Computed values

With LAK ΔSCF on r2SCAN geometries, we obtain for a Ga atom (neighbours O at 1.89, 1.89, 1.92 and 2.01 Å; H at 1.75 Å; nearest metal Ga at 2.95 Å; 1.75 Å from the defect) at interstitial H (charge -1; as H on metal; nearest metals Ga at 1.8 Å, In at 2.0 Å, Zn at 2.3 Å, Ga at 2.9 Å and In at 3.2 Å) in amorphous InGaZnO4 (remark: not checked against measurements; a learned potential made the glass; usually not the lowest form at this charge; includes a lasting rearrangement of the glass; without the cell's charged background, about 0.2 eV higher per unit of positive charge) a gallium 2p core-level binding energy minus its mean value in the film without defects of -0.16 eV.